Calculated properties

We ran DFT (r2SCAN) on CaCu2SiS4 (space group No. 121) and found that its ρ is 3.429 g cm⁻³, its mean NN distance is 2.257 Å, its lattice constant a is 5.876 Å, its c is 9.074 Å and its average nearest-neighbor distance at the 4-coordinate Ca site is 2.745 Å.
When BaRaCaWO6 (space group No. 216) is calculated with PET-MAD-S 1.6 (machine-learned potential), the longitudinal wave velocity of the polycrystalline aggregate is 4.880 km/s, the v_t (polycrystal) is 2.682 km/s and the Debye characteristic temperature from elastic data is 359.4 K.